Calculated properties

r2SCAN predicts that wurtzite GaN with Sc on 50% of the cation sites ((0001) film at 0% biaxial strain, one quasi-random Ga24Sc24N48 cell, uniform polarization reversal through the layered hexagonal structure) has a ½ΔP on switching, c-axis component of 102.9 μC/cm2.